Calculated properties

Within HSEsol, Zn replacing Al (Zn_Al) in α-Al₂O₃ (ground-state structure at each charge state q) (remark: the supercell may bias an open shell's anisotropy; not checked against measurements) is found to have a lowest eigenvalue of the elastic dipole tensor in charge state +1, with the Fermi level at the VBM (positive for lattice expansion) of 4.0 eV, a middle principal elastic dipole moment at charge +1, Fermi level at VBM (sign convention: positive expands the crystal) of 4.0 eV and a highest principal component of the elastic dipole tensor, P_max (charge state +1, Fermi level at the valence band maximum, positive for expansion of the host) of 11.5 eV.

W replacing In (W_In) in bixbyite In₂O₃ [Ia3̄, #206] (ground-state structure at each charge state q) was studied in r2SCAN (remark: not checked against measurements), where its lowest eigenvalue of the elastic dipole tensor in charge state +3, with the Fermi level at the VBM (positive for lattice expansion) equals 0.8 eV, its middle principal elastic dipole moment at charge +3, Fermi level at VBM (sign convention: positive expands the crystal) equals 1.4 eV and its highest principal component of the elastic dipole tensor, P_max (charge state +3, Fermi level at the valence band maximum, positive for expansion of the host) equals 1.9 eV.

An oxygen divacancy (V_O–V_O) in Si₂N₂O [Cmc2₁, #36] (ground-state structure at each charge state q) was studied in r2SCAN (remark: not checked against measurements), where its lowest principal value of the force dipole tensor at defect charge q = 0 (positive when it dilates the crystal) equals -35.2 eV, its middle principal value of the elastic dipole tensor P_ij at q = 0 (positive = expands the crystal) equals -9.1 eV and its P_1 in the 0 charge state (elastic dipole principal values ordered P_1 ≥ P_2 ≥ P_3, positive for dilatation of the crystal) equals -6.1 eV.

Within DD-r²SCAN, Cl replacing O next to N replacing O (Cl_O–N_O) in beta-Ga₂O₃ [C2/m, #12] (ground-state structure at each charge state q) (remark: the supercell may bias an open shell's anisotropy; not checked against measurements) is found to have a lowest eigenvalue of the elastic dipole tensor in charge state +1, with the Fermi level at the VBM (positive for lattice expansion) of 12.4 eV, a middle principal elastic dipole moment at charge +1, Fermi level at VBM (sign convention: positive expands the crystal) of 15.7 eV and a highest principal component of the elastic dipole tensor, P_max (charge state +1, Fermi level at the valence band maximum, positive for expansion of the host) of 17.1 eV.

Hg on Ga's site in InGaZnO4 [P2/m] (with its cations ordered, in its lowest form at each charge) was studied in r2SCAN (remark: the supercell may bias an open shell's anisotropy; not checked against measurements), where its lowest principal value of the force dipole tensor at defect charge q = 0 (positive when it dilates the crystal) equals 11.1 eV, its middle principal value of the elastic dipole tensor P_ij at q = 0 (positive = expands the crystal) equals 13.2 eV and its P_1 in the 0 charge state (elastic dipole principal values ordered P_1 ≥ P_2 ≥ P_3, positive for dilatation of the crystal) equals 14.5 eV.

Hg replacing Al (Hg_Al) in AlN (ground-state structure at each charge state q) was studied in HSE06 (remark: not checked against measurements), where its lowest principal value of the force dipole tensor at defect charge q = 0 (positive when it dilates the crystal) equals 12.0 eV, its middle principal value of the elastic dipole tensor P_ij at q = 0 (positive = expands the crystal) equals 16.1 eV and its P_1 in the 0 charge state (elastic dipole principal values ordered P_1 ≥ P_2 ≥ P_3, positive for dilatation of the crystal) equals 16.1 eV.

Within r2SCAN, Ru replacing Zr (Ru_Zr) in monoclinic ZrO₂ [P2₁/c, #14] (ground-state structure at each charge state q) (remark: the supercell may bias an open shell's anisotropy; not checked against measurements) is found to have a lowest principal value of the force dipole tensor at defect charge q = 0 (positive when it dilates the crystal) of -10.0 eV, a middle principal value of the elastic dipole tensor P_ij at q = 0 (positive = expands the crystal) of -2.0 eV and a P_1 in the 0 charge state (elastic dipole principal values ordered P_1 ≥ P_2 ≥ P_3, positive for dilatation of the crystal) of 1.1 eV.

Substitutional Y (Y_Ge) in Ge (ground-state structure at each charge state q) was studied in DD-r²SCAN, where its lowest eigenvalue of the elastic dipole tensor in charge state -1, with the Fermi level at the VBM (positive for lattice expansion) equals 0.6 eV, its middle principal elastic dipole moment at charge -1, Fermi level at VBM (sign convention: positive expands the crystal) equals 7.8 eV and its highest principal component of the elastic dipole tensor, P_max (charge state -1, Fermi level at the valence band maximum, positive for expansion of the host) equals 7.8 eV.

O replacing P next to a H interstitial (O_P–Hᵢ) in GaP (ground-state structure at each charge state q) was studied in DD-r²SCAN (remark: not checked against measurements), where its lowest eigenvalue of the elastic dipole tensor in charge state +2, with the Fermi level at the VBM (positive for lattice expansion) equals 0.5 eV, its middle principal elastic dipole moment at charge +2, Fermi level at VBM (sign convention: positive expands the crystal) equals 6.9 eV and its highest principal component of the elastic dipole tensor, P_max (charge state +2, Fermi level at the valence band maximum, positive for expansion of the host) equals 8.2 eV.

B replacing Ga next to a F interstitial (B_Ga–Fᵢ) in GaN (ground-state structure at each charge state q) was studied in HSE06 (remark: not checked against measurements), where its lowest eigenvalue of the elastic dipole tensor in charge state -1, with the Fermi level at the VBM (positive for lattice expansion) equals -7.5 eV, its middle principal elastic dipole moment at charge -1, Fermi level at VBM (sign convention: positive expands the crystal) equals -7.5 eV and its highest principal component of the elastic dipole tensor, P_max (charge state -1, Fermi level at the valence band maximum, positive for expansion of the host) equals 23.1 eV.

Within DD-r²SCAN, Ag on Hf's site in monoclinic HfO2 [P21/c] (in its lowest form at each charge) (remark: not checked against measurements) is found to have a lowest eigenvalue of the elastic dipole tensor in charge state -1, with the Fermi level at the VBM (positive for lattice expansion) of 0.2 eV, a middle principal elastic dipole moment at charge -1, Fermi level at VBM (sign convention: positive expands the crystal) of 4.8 eV and a highest principal component of the elastic dipole tensor, P_max (charge state -1, Fermi level at the valence band maximum, positive for expansion of the host) of 10.7 eV.

Cl on S's site next to a vacancy of S in zinc-blende ZnS [F-43m] (in the lowest form on its migration path) was studied in r2SCAN (remark: a rival form or path lies close; not checked against measurements), where its lowest eigenvalue of the elastic dipole tensor in charge state +1, with the Fermi level at the VBM (positive for lattice expansion) equals -8.0 eV, its middle principal elastic dipole moment at charge +1, Fermi level at VBM (sign convention: positive expands the crystal) equals -3.4 eV and its highest principal component of the elastic dipole tensor, P_max (charge state +1, Fermi level at the valence band maximum, positive for expansion of the host) equals -0.5 eV.

Ge replacing N (Ge_N) in beta-Si₃N₄ (ground-state structure at each charge state q) was studied in DD-r²SCAN (remark: not checked against measurements), where its lowest eigenvalue of the elastic dipole tensor in charge state -1, with the Fermi level at the VBM (positive for lattice expansion) equals 3.9 eV, its middle principal elastic dipole moment at charge -1, Fermi level at VBM (sign convention: positive expands the crystal) equals 25.5 eV and its highest principal component of the elastic dipole tensor, P_max (charge state -1, Fermi level at the valence band maximum, positive for expansion of the host) equals 34.2 eV.

Within r2SCAN, a F interstitial next to a F interstitial (Fᵢ–Fᵢ) in Si (ground-state structure at each charge state q) (remark: the pair may not be bound) is found to have a lowest eigenvalue of the elastic dipole tensor in charge state +2, with the Fermi level at the VBM (positive for lattice expansion) of 8.4 eV, a middle principal elastic dipole moment at charge +2, Fermi level at VBM (sign convention: positive expands the crystal) of 15.7 eV and a highest principal component of the elastic dipole tensor, P_max (charge state +2, Fermi level at the valence band maximum, positive for expansion of the host) of 22.6 eV.

Within DD-r²SCAN, substitutional O next to a C interstitial (O_C–Cᵢ) in C [Fd3̄m, #227] (ground-state structure at each charge state q) is found to have a lowest principal value of the force dipole tensor at defect charge q = 0 (positive when it dilates the crystal) of 7.2 eV, a middle principal value of the elastic dipole tensor P_ij at q = 0 (positive = expands the crystal) of 10.3 eV and a P_1 in the 0 charge state (elastic dipole principal values ordered P_1 ≥ P_2 ≥ P_3, positive for dilatation of the crystal) of 68.5 eV.

A H interstitial (Hᵢ) in InP (in the lowest-energy configuration along its migration path) was studied in HSE06 (remark: the same calculation in r2SCAN missed its lab check), where its lowest eigenvalue of the elastic dipole tensor in charge state +1, with the Fermi level at the VBM (positive for lattice expansion) equals 5.1 eV, its middle principal elastic dipole moment at charge +1, Fermi level at VBM (sign convention: positive expands the crystal) equals 5.1 eV and its highest principal component of the elastic dipole tensor, P_max (charge state +1, Fermi level at the valence band maximum, positive for expansion of the host) equals 8.4 eV.